According to Boltzmann equation in r2SCAN, CuFeCr$_{4}$Se$_{8}$ (F-43m, cubic) (remark: without scattering by electrons or spins) has a ratio of the best direction's lattice thermal conductivity to the worst's at 300 K by the Boltzmann equation in r2SCAN of 1.00, a lattice thermal conductivity in its worst direction at 300 K by the Boltzmann equation in r2SCAN of 10.00 W/(m K) and a mean lattice thermal conductivity in r2SCAN at 300 K of 10.0 W/(m K).
At the Boltzmann equation in r2SCAN level, palladium monotelluride (PdTe) (P4$_{2}$/mmc, tetragonal) (remark: without scattering by electrons; metallic, and in good metals electrons carry most of the heat; the lattice part leaves out scattering by electrons, so may be too high) shows a ratio of the best direction's lattice thermal conductivity to the worst's at 300 K by the Boltzmann equation in r2SCAN of 2.02, a lattice thermal conductivity in its worst direction at 300 K by the Boltzmann equation in r2SCAN of 4.79 W/(m K) and a mean lattice thermal conductivity in r2SCAN at 300 K of 8.04 W/(m K).
At the Boltzmann equation in r2SCAN level, Cd$_{2}$SnSiAs$_{4}$ (I-4, tetragonal) shows a ratio of the best direction's lattice thermal conductivity to the worst's at 300 K by the Boltzmann equation in r2SCAN of 1.11, a lattice thermal conductivity in its worst direction at 300 K by the Boltzmann equation in r2SCAN of 5.67 W/(m K), a mean width of the phonons, as a share of their frequency, in r2SCAN at 300 K of 1.2 % and a mean lattice thermal conductivity at 300 K by the Boltzmann equation in r2SCAN of 6.09 W/(m K).
According to Boltzmann equation in r2SCAN+rVV10, chalcopyrite lithium indium telluride (I-42d, tetragonal) has a ratio of the best direction's lattice thermal conductivity to the worst's at 300 K by the Boltzmann equation in r2SCAN of 1.32, a lattice thermal conductivity in its worst direction at 300 K by the Boltzmann equation in r2SCAN of 3.96 W/(m K), a mean width of the phonons, as a share of their frequency, in r2SCAN with dispersion forces at 300 K of 1.3 % and a mean lattice thermal conductivity at 300 K by the Boltzmann equation in r2SCAN of 4.39 W/(m K).
At the Boltzmann equation in r2SCAN level, Gd$_{3}$SbO$_{7}$ (Cmcm, orthorhombic) (remark: without scattering by spins) shows a ratio of the best direction's lattice thermal conductivity to the worst's at 300 K by the Boltzmann equation in r2SCAN of 1.47, a lattice thermal conductivity in r2SCAN at 300 K in the worst direction of 1.54 W/(m K) and a mean lattice thermal conductivity at 300 K by the Boltzmann equation in r2SCAN of 1.83 W/(m K).
According to Boltzmann equation in r2SCAN+rVV10, Si$_{2}$Te (Cmcm, orthorhombic) (remark: without scattering by electrons) has a ratio of the best direction's lattice thermal conductivity to the worst's at 300 K by the Boltzmann equation in r2SCAN of 19.53, a lattice thermal conductivity in r2SCAN with dispersion forces at 300 K in the worst direction of 1.30 W/(m K) and a mean lattice thermal conductivity at 300 K by the Boltzmann equation in r2SCAN of 14.78 W/(m K).
According to Boltzmann equation in r2SCAN, Mg$_{3}$NiO$_{4}$ (Pm-3m, cubic) (remark: without scattering by spins) has a ratio of the best direction's lattice thermal conductivity to the worst's at 300 K by the Boltzmann equation in r2SCAN of 1.00, a lattice thermal conductivity in its worst direction at 300 K by the Boltzmann equation in r2SCAN of 39.25 W/(m K), a mean lattice thermal conductivity at 300 K by the Boltzmann equation in r2SCAN of 39.25 W/(m K) and a mean lattice thermal conductivity in r2SCAN at 300 K in grains of 50 nm of 13.8 W/(m K).
According to Boltzmann equation in r2SCAN, Sm$_{6}$NpO$_{12}$ (R-3, rhombohedral) (remark: without scattering by spins) has a ratio of the best direction's lattice thermal conductivity to the worst's at 300 K by the Boltzmann equation in r2SCAN of 1.24, a lattice thermal conductivity in its worst direction at 300 K by the Boltzmann equation in r2SCAN of 4.48 W/(m K), a mean lattice thermal conductivity at 300 K by the Boltzmann equation in r2SCAN of 4.84 W/(m K) and a mean lattice thermal conductivity in r2SCAN at 300 K in grains of 50 nm of 2.6 W/(m K).
According to Boltzmann equation in r2SCAN, HgInAsSe (R3m, rhombohedral) (remark: without scattering by electrons) has a ratio of the best direction's lattice thermal conductivity to the worst's at 300 K by the Boltzmann equation in r2SCAN of 1.63, a lattice thermal conductivity in r2SCAN at 300 K in the worst direction of 1.17 W/(m K) and a mean lattice thermal conductivity at 300 K by the Boltzmann equation in r2SCAN of 1.66 W/(m K).
Experimentally, MnTe (P63/mmc) has a thermal conductivity of 0.013 W/(cm K) (298 K, stoichiometric). According to Boltzmann equation in r2SCAN+rVV10, NaCl-type manganese telluride (remark: without scattering by spins) has a ratio of the best direction's lattice thermal conductivity to the worst's at 300 K by the Boltzmann equation in r2SCAN of 1.00, a lattice thermal conductivity in its worst direction at 300 K by the Boltzmann equation in r2SCAN of 3.20 W/(m K) and a mean lattice thermal conductivity at 300 K by the Boltzmann equation in r2SCAN of 3.20 W/(m K).
At the Boltzmann equation in r2SCAN level, Mg$_{3}$SeS$_{2}$ (Cc, monoclinic) shows a ratio of the best direction's lattice thermal conductivity to the worst's at 300 K by the Boltzmann equation in r2SCAN of 1.22, a lattice thermal conductivity in its worst direction at 300 K by the Boltzmann equation in r2SCAN of 12.07 W/(m K), a mean width of the phonons, as a share of their frequency, in r2SCAN at 300 K of 0.7 % and a mean lattice thermal conductivity at 300 K by the Boltzmann equation in r2SCAN of 13.41 W/(m K).
At the Boltzmann equation in r2SCAN level, pyrochlore Y$_{2}$Mn$_{2}$O$_{7}$ (remark: without scattering by spins) shows a ratio of the best direction's lattice thermal conductivity to the worst's at 300 K by the Boltzmann equation in r2SCAN of 1.00, a lattice thermal conductivity in its worst direction at 300 K by the Boltzmann equation in r2SCAN of 5.42 W/(m K), a mean lattice thermal conductivity at 300 K by the Boltzmann equation in r2SCAN of 5.42 W/(m K) and a mean lattice thermal conductivity in r2SCAN at 300 K in grains of 20 nm of 2.43 W/(m K).
At the Boltzmann equation in r2SCAN+rVV10 level, MgZn$_{2}$Te$_{3}$ (Cc, monoclinic) shows a ratio of the best direction's lattice thermal conductivity to the worst's at 300 K by the Boltzmann equation in r2SCAN of 1.11, a lattice thermal conductivity in its worst direction at 300 K by the Boltzmann equation in r2SCAN of 11.35 W/(m K), a mean width of the phonons, as a share of their frequency, at 300 K by the Boltzmann equation in r2SCAN of 1.04 % and a mean lattice thermal conductivity at 300 K by the Boltzmann equation in r2SCAN of 11.96 W/(m K).
At the Boltzmann equation in r2SCAN level, LiVF$_{3}$ (R3c, rhombohedral) (remark: without scattering by spins) shows a ratio of the best direction's lattice thermal conductivity to the worst's at 300 K by the Boltzmann equation in r2SCAN of 1.09, a lattice thermal conductivity in its worst direction at 300 K by the Boltzmann equation in r2SCAN of 3.34 W/(m K) and a mean lattice thermal conductivity in r2SCAN at 300 K of 3.44 W/(m K).
At the Boltzmann equation in r2SCAN+rVV10 level, Tm$_{2}$C$_{2}$Te (C2/c, monoclinic) (remark: without scattering by electrons; metallic, and in good metals electrons carry most of the heat; the lattice part leaves out scattering by electrons, so may be too high) shows a ratio of the best direction's lattice thermal conductivity to the worst's at 300 K by the Boltzmann equation in r2SCAN of 1.47, a lattice thermal conductivity in its worst direction at 300 K by the Boltzmann equation in r2SCAN of 2.15 W/(m K) and a mean lattice thermal conductivity in r2SCAN with dispersion forces at 300 K of 2.6 W/(m K).
According to Boltzmann equation in r2SCAN, Sr$_{2}$Sc$_{2}$Ge$_{2}$O (I4/mmm, tetragonal) (remark: without scattering by electrons; metallic, and in good metals electrons carry most of the heat; the lattice part leaves out scattering by electrons, so may be too high) has a ratio of the best direction's lattice thermal conductivity to the worst's at 300 K by the Boltzmann equation in r2SCAN of 3.23, a lattice thermal conductivity in its worst direction at 300 K by the Boltzmann equation in r2SCAN of 2.61 W/(m K) and a mean lattice thermal conductivity in r2SCAN at 300 K of 6.49 W/(m K).
According to Boltzmann equation in r2SCAN+rVV10, In$_{5}$SnSb$_{3}$Te (P1, triclinic) (remark: without scattering by electrons) has a ratio of the best direction's lattice thermal conductivity to the worst's at 300 K by the Boltzmann equation in r2SCAN of 1.04, a lattice thermal conductivity in its worst direction at 300 K by the Boltzmann equation in r2SCAN of 5.58 W/(m K) and a mean lattice thermal conductivity at 300 K by the Boltzmann equation in r2SCAN of 5.69 W/(m K).
According to Boltzmann equation in r2SCAN, Mg$_{3}$In$_{2}$Se$_{6}$ (R3, rhombohedral) has a ratio of the best direction's lattice thermal conductivity to the worst's at 300 K by the Boltzmann equation in r2SCAN of 1.16, a lattice thermal conductivity in its worst direction at 300 K by the Boltzmann equation in r2SCAN of 3.61 W/(m K), a mean width of the phonons, as a share of their frequency, in r2SCAN at 300 K of 1.3 % and a mean lattice thermal conductivity at 300 K by the Boltzmann equation in r2SCAN of 3.81 W/(m K).
At the Boltzmann equation in r2SCAN level, Y2GaS (Cmcm) (remark: without scattering by electrons; metallic, and in good metals electrons carry most of the heat; the lattice part leaves out scattering by electrons, so may be too high) shows a ratio of the best direction's lattice thermal conductivity to the worst's at 300 K by the Boltzmann equation in r2SCAN of 2.45, a lattice thermal conductivity in its worst direction at 300 K by the Boltzmann equation in r2SCAN of 6.12 W/(m K) and a mean lattice thermal conductivity in r2SCAN at 300 K of 11.08 W/(m K).
According to Boltzmann equation in r2SCAN, SrZn$_{2}$As$_{2}$ (P-3m1, trigonal) has a ratio of the best direction's lattice thermal conductivity to the worst's at 300 K by the Boltzmann equation in r2SCAN of 1.78, a lattice thermal conductivity in its worst direction at 300 K by the Boltzmann equation in r2SCAN of 3.29 W/(m K), a mean width of the phonons, as a share of their frequency, in r2SCAN at 300 K of 2.1 % and a mean lattice thermal conductivity at 300 K by the Boltzmann equation in r2SCAN of 5.01 W/(m K).
According to Boltzmann equation in r2SCAN, ZrAsTe (Immm, orthorhombic) (remark: without scattering by electrons; metallic, and in good metals electrons carry most of the heat; the lattice part leaves out scattering by electrons, so may be too high) has a ratio of the best direction's lattice thermal conductivity to the worst's at 300 K by the Boltzmann equation in r2SCAN of 2.37, a lattice thermal conductivity in its worst direction at 300 K by the Boltzmann equation in r2SCAN of 6.41 W/(m K) and a mean lattice thermal conductivity in r2SCAN at 300 K of 10.04 W/(m K).
Experiment gives CdSnAs2 (I-42d) a thermal conductivity of 4 W/(m K) (298 K). According to Boltzmann equation in r2SCAN+rVV10, chalcopyrite cadmium tin arsenide (I-42d, tetragonal) (remark: without scattering by electrons) has a ratio of the best direction's lattice thermal conductivity to the worst's at 300 K by the Boltzmann equation in r2SCAN of 1.00, a lattice thermal conductivity in its worst direction at 300 K by the Boltzmann equation in r2SCAN of 7.96 W/(m K) and a mean lattice thermal conductivity at 300 K by the Boltzmann equation in r2SCAN of 7.97 W/(m K).
At the Boltzmann equation in r2SCAN+rVV10 level, stannite-type CuZn$_{2}$InS$_{4}$ shows a ratio of the best direction's lattice thermal conductivity to the worst's at 300 K by the Boltzmann equation in r2SCAN of 1.03, a lattice thermal conductivity in its worst direction at 300 K by the Boltzmann equation in r2SCAN of 13.98 W/(m K), a mean width of the phonons, as a share of their frequency, in r2SCAN with dispersion forces at 300 K of 1.3 % and a mean lattice thermal conductivity at 300 K by the Boltzmann equation in r2SCAN of 14.24 W/(m K).
At the Boltzmann equation in r2SCAN level, Sc$_{3}$AlN$_{2}$ (P6$_{3}$/mmc, hexagonal) (remark: without scattering by electrons; metallic, and in good metals electrons carry most of the heat; the lattice part leaves out scattering by electrons, so may be too high) shows a ratio of the best direction's lattice thermal conductivity to the worst's at 300 K by the Boltzmann equation in r2SCAN of 1.67, a lattice thermal conductivity in its worst direction at 300 K by the Boltzmann equation in r2SCAN of 7.03 W/(m K) and a mean lattice thermal conductivity in r2SCAN at 300 K of 10.18 W/(m K).
According to Boltzmann equation in r2SCAN+rVV10, Mg$_{4}$Te$_{3}$S (P-4m2, tetragonal) has a ratio of the best direction's lattice thermal conductivity to the worst's at 300 K by the Boltzmann equation in r2SCAN of 1.41, a lattice thermal conductivity in its worst direction at 300 K by the Boltzmann equation in r2SCAN of 6.19 W/(m K), a mean width of the phonons, as a share of their frequency, in r2SCAN with dispersion forces at 300 K of 0.9 % and a mean lattice thermal conductivity at 300 K by the Boltzmann equation in r2SCAN of 7.90 W/(m K).
According to Boltzmann equation in r2SCAN+rVV10, ZnMnGa4Se8 (P-4) (remark: without scattering by spins) has a ratio of the best direction's lattice thermal conductivity to the worst's at 300 K by the Boltzmann equation in r2SCAN of 1.29, a lattice thermal conductivity in its worst direction at 300 K by the Boltzmann equation in r2SCAN of 5.99 W/(m K) and a mean lattice thermal conductivity in r2SCAN with dispersion forces at 300 K of 6.57 W/(m K).
At the Boltzmann equation in r2SCAN level, tetragonal palladium(II) fluoride (remark: without scattering by spins) shows a ratio of the best direction's lattice thermal conductivity to the worst's at 300 K by the Boltzmann equation in r2SCAN of 1.57, a lattice thermal conductivity in its worst direction at 300 K by the Boltzmann equation in r2SCAN of 9.11 W/(m K) and a mean lattice thermal conductivity in r2SCAN at 300 K of 10.8 W/(m K).
According to Boltzmann equation in r2SCAN+rVV10, AgZn$_{2}$GaS$_{4}$ (I-42m, tetragonal) has a ratio of the best direction's lattice thermal conductivity to the worst's at 300 K by the Boltzmann equation in r2SCAN of 1.17, a lattice thermal conductivity in its worst direction at 300 K by the Boltzmann equation in r2SCAN of 4.09 W/(m K), a mean width of the phonons, as a share of their frequency, in r2SCAN with dispersion forces at 300 K of 1.5 % and a mean lattice thermal conductivity at 300 K by the Boltzmann equation in r2SCAN of 4.55 W/(m K).
At the Boltzmann equation in r2SCAN level, Y3RuO6 (R-3) (remark: without scattering by spins) shows a ratio of the best direction's lattice thermal conductivity to the worst's at 300 K by the Boltzmann equation in r2SCAN of 1.34, a lattice thermal conductivity in its worst direction at 300 K by the Boltzmann equation in r2SCAN of 6.23 W/(m K) and a mean lattice thermal conductivity in r2SCAN at 300 K of 7.64 W/(m K).
At the Boltzmann equation in r2SCAN+rVV10 level, CdIn$_{2}$GeSb$_{4}$ (I-42m, tetragonal) (remark: without scattering by electrons) shows a ratio of the best direction's lattice thermal conductivity to the worst's at 300 K by the Boltzmann equation in r2SCAN of 1.02, a lattice thermal conductivity in its worst direction at 300 K by the Boltzmann equation in r2SCAN of 6.65 W/(m K), a mean lattice thermal conductivity at 300 K by the Boltzmann equation in r2SCAN of 6.73 W/(m K) and a mean lattice thermal conductivity in r2SCAN with dispersion forces at 300 K in grains of 20 nm of 1.49 W/(m K).
According to Boltzmann equation in r2SCAN+rVV10, Cd$_{4}$Te$_{3}$S (Pmm2, orthorhombic) has a ratio of the best direction's lattice thermal conductivity to the worst's at 300 K by the Boltzmann equation in r2SCAN of 1.20, a lattice thermal conductivity in its worst direction at 300 K by the Boltzmann equation in r2SCAN of 3.03 W/(m K), a mean width of the phonons, as a share of their frequency, in r2SCAN with dispersion forces at 300 K of 2.6 % and a mean lattice thermal conductivity at 300 K by the Boltzmann equation in r2SCAN of 3.24 W/(m K).
At the Boltzmann equation in r2SCAN+rVV10 level, GdSnTe (P4/nmm) (remark: without scattering by electrons or spins; metallic, and in good metals electrons carry most of the heat; the lattice part leaves out scattering by electrons, so may be too high) shows a ratio of the best direction's lattice thermal conductivity to the worst's at 300 K by the Boltzmann equation in r2SCAN of 2.22, a lattice thermal conductivity in its worst direction at 300 K by the Boltzmann equation in r2SCAN of 2.77 W/(m K) and a mean lattice thermal conductivity in r2SCAN with dispersion forces at 300 K of 5.02 W/(m K).